[hybrid DFT (HSE06)] near-interface Ga vacancy in a pseudomorphic In0.5Ga0.5As/InP(001) heterostructure, 5.2 Å into the In0.5Ga0.5As from interface 1, at a site bonded to 4 As (remark: one site in one model; one charge is only metastable; the defect moves or rebonds away from this site; not converged with the cell's size; this method missed its lab check): thermodynamic charge-state transition energy (+2/+1) from the valence band top of InP = -0.05 eV, trap level (+2/+1) below EC of InP = 1.37 eV, thermodynamic charge-state transition energy (+1/0) from the valence band top of In0.5Ga0.5As = 0.93 eV, trap level (+1/0) below EC of In0.5Ga0.5As = -0.42 eV, thermodynamic charge-state transition energy (+1/0) from the valence band top of InP = 1.40 eV, trap level (+1/0) below EC of InP = -0.08 eV